According to MACE-MPA-0 (machine-learned potential), Ba3Sc2Cu2O5S2 (space group I4/mmm) has a single-crystal elastic constant C44 of 43.76 GPa, a Poisson's ratio νH in the Hill approximation of 0.283, an aggregate compressional wave velocity VP of 5.040 km/s, a vt (polycrystal) of 2.771 km/s and an elastic-constant Debye temperature TD of 357.4 K.
At the PET-OMat-S (machine-learned potential) level, HfRuIrAl (space group No. 216) shows a ΔEf of -0.95 eV/atom.